Computed values

BaZn2Al4Ga in Immm; HSEsol (remark: doubtful: it includes the strain energy of another functional's geometry); energy of mixing from BaZn2Al5 and BaZn2Ga5 in the Immm structure: 7.230 meV/atom